{"compound": "Sn3CdNi3Nb2", "space_group": "I-4m2, no. 119", "method": "r2SCAN", "magnetic moment [μ_B/atom]": 0.00}
{"compound": "BiUPa2", "space_group": "P4/mmm, no. 123", "method": "r2SCAN", "ρ [g/cm3]": 15.10, "E_compound − E_competing phases [meV per atom]": 158, "cohesive energy E_c [eV/atom]": 5.19, "DOS at E_F [per eV per atom]": 1.22}